Within HSE12s, Mo substituting for Hf in Hf3V2Ge3 in P63/mcm (1 in 12) is found to have a N(E) within ~0.4 eV of EF of 0.391 states/eV per atom.
Within GGA-PBEsol, BaCuZn2 in R3m is found to have a lowest zone-centre optic mode frequency (negative when imaginary) of 51.93 cm-1.